Computed values

Formula & Case & Method & Remark & Result \\
\hline
bare W(110) & reaction HfCp(NMe2)3 → C11H22HfN3* + H* (by C-H scission; HfCp(NMe2)3 = (cyclopentadienyl)tris(dimethylamido)hafnium), 1.13 nm² cell, gas at 10 Pa & transition-state theory on rev-vdW-DF2//r2SCAN+rVV10 & this method missed its lab check on sticking probabilities; crowded by its periodic images & log10 of the reverse rate constant in s⁻¹ (250 °C) 2.9; log10 of the reaction probability per collision (250 °C) 0.0 \\
amorphous HfO2 surface with an OH density of 6.7 nm⁻² & reaction O-H* + MoF6 → O-MoF5* + HF (with that O pulled off the surface), 1.19 nm² supercell, gas pressure 10 Pa & transition-state theory on optB88-vdW//r2SCAN+rVV10 & r2SCAN+rVV10 missed its lab check on sticking probabilities; a higher saddle may lie on the way; a lower path may exist; one patch of a glass that a learned potential made; other bonds change too; with estimated vibrations & log10 of the reverse rate constant in s⁻¹ (250 °C) 7.5; log10 of the reaction probability per collision (250 °C) 0.0 \\
clean Mo(110) surface & reaction Mo(cht)(CO)3 → Mo(cht)(CO)2* + CO* (Mo(cht)(CO)3 = tricarbonyl(cycloheptatriene)molybdenum) at a full inhibitor layer of 3-hexyne (bound by hexyne → C6H9* + ½ H2; 3.3 per nm²), less one molecule per cell,, 1.54 nm² supercell, gas pressure 10 Pa & transition-state theory on optB88-vdW//r2SCAN+rVV10 & not checked against measurements; a spectator ligand has slipped on or left its metal; from a constrained structure, not a true saddle; with estimated vibrations & log10 of the reverse rate constant in s⁻¹ (250 °C) 5.9; log10 of the reaction probability per collision (250 °C) 0.0 \\
TiN(111) covered by a complete O layer continuing the N sublattice, with H on one third of the O atoms & reaction O-H* + MoCl5 → O-MoCl4* + HCl, 0.93 nm² supercell, gas pressure 10 Pa & transition-state theory on optB88-vdW//r2SCAN+rVV10 & r2SCAN+rVV10 missed its lab check on sticking probabilities; the saddle may be that of another motion & log10 of the reverse rate constant in s⁻¹ (250 °C) 12.9; log10 of the reaction probability per collision (250 °C) 0.0 \\
bare Ru(0001) & reaction Ru(tmm)(CO)3 → Ru(tmm)(CO)2* + CO* (Ru(tmm)(CO)3 = tricarbonyl(trimethylenemethane)ruthenium) at a full inhibitor layer of benzotriazole (bound by benzotriazole → C6H5N3*; 1.9 per nm²), less one molecule per cell,, 1.57 nm² cell, gas at 10 Pa & transition-state theory on rev-vdW-DF2//r2SCAN+rVV10 & not checked against measurements; with estimated vibrations & log10 of the reverse rate constant in s⁻¹ (250 °C) 10.7; log10 of the forward rate per site in s⁻¹, ignoring the reverse reaction (250 °C) 4.2 \\